Simulation summary

Crystal  Case  Theory  Remark  Binding energy to the surface (negative if bound) [eV]
AlEt3 adsorbed on amorphous SiO2 with 4.1 OH per nm²  molecular adsorption, coverage 0.69 nm⁻²  rev-vdW-DF2//r2SCAN+rVV10  the same calculation in r2SCAN+rVV10 missed its lab check; one small patch, and a learned potential made the glass; counts from the monomer, though the vapour can be largely dimers; the surface is metastable, as it has a lower form; at best metastable, as a reacted form is lower in r2SCAN+rVV10  -1.00